HSE06-D3(BJ) predicts that the band of the antisymmetric Hf-Cl stretch of Cl bonded to Hf (mixed with the torsion of OH bonded to Si; one mode per cell) at the reacting site before the step O-HfCl3* + H2 → O-HfHCl2* + HCl (earlier: HfCl4 binds at O-H and loses Cl as HCl) on low-cristobalite SiO2(101) (single-silanol coverage: 4.9 nm⁻²) (1.6 nm² cell) (remark: not checked against measurements; less sure, as it couples to atoms that were held) has an IR intensity per cell from the dynamic dipole normal to the surface of 4.2 km/mol.